{"compound": "dissociation step *Al(CH3)3 → *Al(CH3)2 + *CH3 on O/Mo(110) with 6.2 O atoms per nm² already on the surface", "system": "slab cell with a surface area of 1.12 nm²", "method": "harmonic transition-state theory on RPBE//rev-vdW-DF2", "remark": "an adsorbed state may be short-lived; may be too fast, as any rise to the separated fragments isn't counted", "log10 of the forward rate constant in s⁻¹ (200 °C)": 12.4, "log10 of the forward rate constant in s⁻¹ (300 °C)": 12.5, "log10 of the forward rate constant in s⁻¹ (400 °C)": 12.6}
{"compound": "the reaction HCHO* → HCO* + H* on Ru(0001) precovered with 1.9 (MeCp) per nm²", "system": "1.59 nm² cell", "method": "harmonic transition-state theory on optB88-vdW//rev-vdW-DF2", "remark": "the same calculation in rev-vdW-DF2 missed its lab check on clean surfaces' barriers", "log10 of the forward rate constant in s⁻¹ (200 °C)": 11.9, "log10 of the forward rate constant in s⁻¹ (300 °C)": 12.1, "log10 of the forward rate constant in s⁻¹ (400 °C)": 12.2}